Computed values

With r²SCAN+rVV10, we obtain for Ba4SnSbO in Cmcm a shear modulus of 16.4 GPa, an E of 42.3 GPa, a Poisson coefficient of 0.29, a crystallographic density D<sub>x</sub> of 5.26 g/cm³, a hydrostatic bulk modulus of 33.1 GPa and a universal anisotropy index (5G_V/G<sub>R</sub> + K<sub>V</sub>/K<sub>R</sub> − 6) of 0.46.